Computed values

When AuSnSb (F-43m) is calculated with PBEsol+D3(BJ) (remark: doubtful: it includes the strain energy of another functional's geometry), the E_form is -0.03 eV per atom.
We ran MACE-MPA-0 (machine-learned potential) on LiAu5 (P2/m) and found that its E_form is -0.24 eV per atom.
We ran r²SCAN on NaHgPS4 (I-4, No. 82) and found that its E_form is -0.56 eV per atom.
When LaPt4Al2 (I4/mmm) is calculated with r²SCAN, the E_form is -1.04 eV per atom.
We ran GGA-PBEsol on dicobalt diphosphate (P2_1/c, No. 14) and found that its E_form is -1.71 eV per atom.
We ran MACE-MPA-0 (machine-learned potential) on Ni7CoIn4 (P-6m2, No. 187) and found that its E_form is 0.03 eV per atom.
We ran PBEsol+D3(BJ) on Al2GeS (I-42d, No. 122) (remark: doubtful: it includes the strain energy of another functional's geometry) and found that its E_form is -0.42 eV per atom.
When Ta5W2 (C2/m, No. 12) is calculated with HSE, the E_form is -0.08 eV per atom.
When Fe8Sn (I4/mmm, No. 139) is calculated with GAM (remark: doubtful: it includes the strain energy of another functional's geometry), the E_form is 0.13 eV per atom.
When FeRu3 (I4/mmm, No. 139) is calculated with r²SCAN+rVV10 (remark: not the ground state), the E_form is 0.18 eV per atom.
When PbZn2O3 (Immm, No. 71) is calculated with r²SCAN, the E_form is -1.35 eV per atom.
We ran r²SCAN on YPt2Zn3 (P6/mmm, No. 191) and found that its E_form is -0.81 eV per atom.